DFT results

compound, space group, case, method, remark, reduction in lattice thermal conductivity at 300 K [%], thermal resistivity increment ΔW (300 K) [m K/kW]
cubic diamond (carbon), -, "Ni_{C}, q = +2, defect density 1×10²⁰ cm⁻³, without phonon-carrier scattering", HSE06 (partly with r²SCAN force constants) + T-matrix and Boltzmann transport, "the same calculation in r2SCAN missed its lab check on dopants that give free carriers; from a small supercell, whose images affect the defect strongly", 75, 1.1
IGZO (ZnInGaO4), "R3m, #160", "Re_{In}, ordered structure, charge state +1, 3 unpaired electrons, phonon-carrier scattering neglected, defect concentration 1×10²⁰ cm⁻³, directionally averaged", r²SCAN + T-matrix and Boltzmann transport, "this method missed its lab check on dopants that give free carriers; the defect's scattering is probably a little low; leaves out scattering by the defect's spin or reorientation; the real, disordered material conducts heat much less well; probably a little high, from the phonon mesh", 6.7, 3.0
4H-carborundum, -, "Ca_{C}, 4H host, Ca at a hexagonal C site (off-site relaxed), charge +3, 1 unpaired electron, without free-carrier scattering, 1e20 defects per cm³, averaged over all directions", PBEsol (partly with r²SCAN force constants) + T-matrix and Boltzmann transport, "the same calculation in r2SCAN missed its lab check on dopants that give free carriers; the defect's scattering is probably a little low; leaves out scattering by the defect's spin or reorientation; may not be converged in the phonon mesh; rough, as its electronic state depends on the k-points", 70, 5.4
beta-gallium sesquioxide, -, "Rh_{Ga}, Ga(oct) site, charge state 0, [defect] = 1 × 10²⁰ cm⁻³, directional average", HSE06 (partly with r²SCAN force constants) + T-matrix and Boltzmann transport, "the same calculation in r2SCAN missed its lab check; probably a little high, from the phonon mesh", 2.9, 1.9
wurtzite InN, P63mc, "Ta on In's site, charge +2, no free-carrier scattering, 1e20 defects/cm³, averaged over directions", r²SCAN + T-matrix and Boltzmann transport, this method missed its lab check on dopants that give free carriers; the defect's scattering is probably a little low, 40, 5.7
zinc monoxide (ZnO), -, "Sb_{Zn}, q = +2, S = 1/2, no electron-phonon scattering, defect density 1e20 cm⁻³, orientational average", PBEsol (partly with r²SCAN force constants) + T-matrix and Boltzmann transport, the same calculation in r2SCAN missed its lab check on dopants that give free carriers; the defect's scattering is probably a little low; leaves out scattering by the defect's spin or reorientation, 53, 25
indium monophosphide (InP), -, "Cr_{In}, neutral defect with 3 unpaired electrons, concentration 1 × 10²⁰ cm⁻³", HSE06 (partly with r²SCAN force constants) + T-matrix and Boltzmann transport, "the same calculation in r2SCAN missed its lab check; leaves out scattering by the defect's spin or reorientation; rough, as its electronic state depends on the k-points; rough, as an atom is too loosely held to be harmonic", 86, 83
gallium monoarsenide (GaAs), -, "Mn_{i}, q = +2, S = 5/2, without phonon–carrier scattering, n_def = 1×10²⁰ cm⁻³", PBEsol (partly with r²SCAN force constants) + T-matrix and Boltzmann transport, the same calculation in r2SCAN missed its lab check on dopants that give free carriers; the defect's scattering is probably a little low; leaves out scattering by the defect's spin or reorientation, 27, 10